* amorphous InGaZnO4, In atom (neighbours O at 1.98, 2.08, 2.10 and 2.10 Å; nearest metal Ga at 3.16 Å; 2.65 Å from the defect) at an O vacancy (charge +1; the missing O was bonded to 2 In and 2 Ga; nearest metals In at 2.0 Å, Ga at 2.1 Å, Ga at 2.3 Å, In at 2.6 Å and Zn at 2.9 Å): LAK on r2SCAN geometries (remark: a learned potential made the glass; it may ionize in a larger cell; this form is never the stable one in HSE06) s-orbital spin population in the atom's PAW sphere 0.005 electrons, spin-up minus spin-down p occupancy of the atom's PAW sphere 0.000 electrons, spin-up minus spin-down d occupation in the atom's PAW sphere 0.001 electrons